Calculated properties

- Ni2Rh3W in Cmmm: r2SCAN CIELAB lightness L* 85, redness (a*) 1, CIELAB yellow-blue coordinate b* 0.00, chroma (C*ab) 1
- RhIrZn4Ge2 in P-6m2: r2SCAN CIELAB lightness L* 74, redness (a*) 0.00, CIELAB yellow-blue coordinate b* -5, chroma (C*ab) 5
- MgHf2Ga9 in P4/mmm: r2SCAN CIELAB lightness L* 86, redness (a*) 1, CIELAB yellow-blue coordinate b* -1, chroma (C*ab) 1
- ordered LaZn2In0.5Ga1.5 in P-4m2: r2SCAN CIELAB lightness L* 80, redness (a*) 2, CIELAB yellow-blue coordinate b* 0.00, chroma (C*ab) 2
- BRu2Zn in Cmcm: r2SCAN CIELAB lightness L* 79, redness (a*) -4, CIELAB yellow-blue coordinate b* 0.00, chroma (C*ab) 4
- PdS4Zr2 in Fd-3m: r2SCAN CIELAB lightness L* 69, redness (a*) 6, CIELAB yellow-blue coordinate b* 4, chroma (C*ab) 7
- Au2Mg in Cmcm: r2SCAN CIELAB lightness L* 93, redness (a*) -4, CIELAB yellow-blue coordinate b* 16, chroma (C*ab) 16
- HfP3Sc2 in C2/m: r2SCAN CIELAB lightness L* 67, redness (a*) -2, CIELAB yellow-blue coordinate b* -5, chroma (C*ab) 6